Computed values

1. zinc-blende gallium monophosphide (space group F-43m), chromium substitutional on gallium, most stable geometry for each charge state: DD-r2SCAN (remark: not checked against measurements) elastic dipole P at charge +1, Fermi level at the valence band maximum, with Pij = P δij (positive for expansion of the host) 0.1 eV